Calculated properties

Q: What does DFT (PBEsol) give for antifluorite Rb2Se (Fm-3m) (-1.2% biaxial strain in the (001) plane)?
A: The shear modulus (Hill average) is 7.06 GPa, the Young's modulus (Hill average) is 18.55 GPa, the energy relative to the unstrained cell is 1.145 meV/atom, the mean in-plane stress, positive in tension is -0.359 GPa and the Poisson's ratio (Hill average) is 0.313.

Q: What does PET-OMAD-S (machine-learned potential) give for gamma-MoC (P-6m2) (at 5 GPa)?
A: The shear modulus (Hill average) is 221.3 GPa, the Young's modulus (Hill average) is 547.0 GPa, the elastic constant C11 is 590.0 GPa, the elastic constant C12 is 183.2 GPa, the elastic constant C13 is 197.3 GPa and the elastic constant C33 is 799.4 GPa.